Crystal & Space group & Case & Functional & Remark & Result \\
\hline
orthorhombic Ba₂FeNbO₆ & Amm2, #38 & neutral O-site vacancy (next to 1 Nb), 30-atom cell, μi = μi(pure element) & DFT (PBE) & not the ground state & ΔEf 3.56 eV \\
rhombohedral Sc₂AlGaO₆ & R3, #146 & - & DFT (PBE) & doubtful & direction-averaged hole mass mh (harmonic mean) 1.317 mₑ \\
orthorhombic MgTaVO₆ & Amm2, #38 & - & MACE-MPA-0+D3(BJ) (machine-learned potential) & - & V/N 16.2 A^3/atom \\
β-InSe & P63/mmc & sheet, 3 layers & r2SCAN+rVV10 & - & ionization potential (IP) 5.80 eV \\